formula  symmetry  system  method  remark  result
orthorhombic Nb₂WMoS₈  Pmm2, No. 25  ε = +3% along [100], all other strain components zero  PBE+D3(BJ)  -  total energy per atom referenced to zero strain 9.837 meV/atom; uniaxial stress (tension positive) 5.680 GPa
orthorhombic Pd₃Au₃Sn₂  Pmm2, No. 25  -2.4% equibiaxial strain in (001)  PET-OMat-S (machine-learned potential)  -  total energy per atom referenced to zero strain 6.396 meV/atom; mean in-plane stress σ∥ (positive = tensile) -2.478 GPa
half-Heusler titanium cobalt antimonide  F4̄3m, No. 216  +2.4% equibiaxial strain in (111)  PBE  -  total energy per atom referenced to zero strain 14.02 meV/atom; mean in-plane stress σ∥ (positive = tensile) 5.507 GPa
orthorhombic Ba₃HfZr₂O₉  Cmmm, No. 65  strained +2.4% in shear between [100] and [001]  PBEsol  -  total energy per atom referenced to zero strain 2.328 meV/atom; shearing stress (τ) 2.133 GPa
orthorhombic CdHg₂Te₃  Imm2, No. 44  -1.2% equibiaxial strain in (001)  PBEsol  -  total energy per atom referenced to zero strain 1.252 meV/atom; mean in-plane stress σ∥ (positive = tensile) -0.476 GPa
WMoO6  Fm-3m  +2.4% biaxial strain in the (001) plane, other dimensions held  PBE  -  total energy per atom referenced to zero strain 23.23 meV/atom; mean in-plane stress σ∥ (positive = tensile) 11.87 GPa
hcp Ag  P63/mmc  +1.2% biaxial strain in the (10-10) plane  optB88-vdW  doubtful  total energy per atom referenced to zero strain 2.665 meV/atom
tetragonal Nb₄CN₂  I4/mmm, No. 139  -0.75% equibiaxial strain in (001)  PET-OMAD-S (machine-learned potential)  -  total energy per atom referenced to zero strain 2.376 meV/atom; mean in-plane stress σ∥ (positive = tensile) -4.327 GPa